DFT results

Formula, Space group, Case, Functional, Remark, Result
orthorhombic SrBaGe3(100), "Cmcm, No. 63", 9.7 Å thick layer, GGA-PBEsol, -, D(E) averaged from about 0.2 eV below to about 0.2 eV above EF 0.521 states/eV per atom
tetragonal HfCoFeSi2, "I-4m2, No. 119", -, BLYP, doubtful: it includes the strain energy of another functional's geometry, enthalpy of formation -0.44 eV per atom